Calculated properties

1. monoclinic SiGe₅N₈ [No. 6], neutral missing N atom (v_N) (site 3 of 8), 28 atoms per supercell: PBE+D3(BJ) (remark: doubtful) net spin moment of the cell 0.118 μB, largest spin moment on one atom 0.028 μB